Crystal; Symmetry; System; Theory; Remark; Effective mass of electrons [m₀]
Ag3TaSSe3; R3m; -; r2SCAN; -; 0.53
ScInAl2N4; C2/m; -; vdW-DF-cx; -; 0.57
RbLiTeO4; I-4; -; r²SCAN+D3(BJ)-ATM; -; 0.68
SrGeP2; I-42d; -; PBEsol; -; 0.37
AgBSe2; I-42d; -; TASK; -; 0.24
In2Ga3N5; I-4m2; -; r2SCAN; -; 0.10
ordered GaP0.6As0.4; R3m; -; PBEsol; -; 0.08
CdHg6Te7; R3m; -; HISS; -; 0.03
TiIrBi; F-43m; -; r2SCAN; doubtful: two programs disagree under PBEsol; 0.20
Mg3HfTi2Ir3Ga3; Imm2; -; PBEsol; doubtful; 1.06
In2BiSbS6; Pmn21; -; SOGGA; -; 0.35
Ca4Sn2TeSe5; C2/m; -; PBEsol; doubtful: it relaxed to a cell whose proportions differ from the given one's by over 8%; 0.22
InSbCl6; P312; -; r²SCAN+D3(BJ); -; 0.81
CaPb4S5; Immm; -; r2SCAN; -; 0.28
Ca3CdO4; Pmmm; -; HSE06; -; 0.36
K2PdSe2; Cmc21; -; r2SCAN; -; 0.66
CeSnO4; P4/mmm; superlattice with 1/1 periodicity; LAK; -; 0.33
LuNaSSe; R-3m; -; PBEsol; -; 0.69
Ca3S2Se; Immm; -; HSE06; doubtful; 0.39
ordered Ga0.5Al0.5N; P3m1; pressurized to 6 GPa; PBEsol; -; 0.25
Cu2TeI5Br; P1; -; r²SCAN+rVV10; -; 0.49
Cd2MgS2Te; Imm2; -; mBEEF; -; 0.20
GaAlB3N5; R3m; -; r2SCAN; -; 0.44
CsBaBr3; Pnma; -; HISS; -; 0.36
BaGaPO; P3m1; -; r2SCAN; doubtful; 0.30
RbNaZnO2; I4mm; -; BLYP; -; 0.51
BeCdGeO4; I-4; -; r²SCAN+D3(BJ); -; 0.34
Ir4BiSb3P4; P1; -; PBEsol; -; 0.39
Na2HfBr6; C2/m; -; r2SCAN; doubtful; 1.65
Sc4GaAl3N8; R3m; -; r2SCAN; -; 0.41
CsK2BiF6; R3; -; PBEsol; -; 1.43
Bi3SbSe2Te4; R3m; -; r²SCAN+D3(BJ)-ATM; -; 0.17